DFT results

At the r2SCAN meta-GGA level, HfNi15Sn4 [P4/mmm] shows a volume per atom of 12.6 Å³/atom.
At the r2SCAN meta-GGA level, NaPuO2 [C2/c] shows a volume per atom of 14.9 Å³/atom.
At the r2SCAN meta-GGA level, SrHgOSe [P63mc] shows a volume per atom of 23.5 Å³/atom.
At the r2SCAN+rVV10 level, NbW3S8 [Pmm2] shows a volume per atom of 18.4 Å³/atom.
According to r2SCAN+rVV10, DyPoBr [Pmmn] has a volume per atom of 35.8 Å³/atom.
At the r2SCAN meta-GGA level, PtAlCrO6 [P42nm] shows a volume per atom of 9.7 Å³/atom.
According to r2SCAN meta-GGA, Ni5InAl4 [P4/mmm] has a volume per atom of 12.4 Å³/atom.
At the r2SCAN+rVV10 level, KAcZnS3 [P21/m] shows a volume per atom of 29.0 Å³/atom.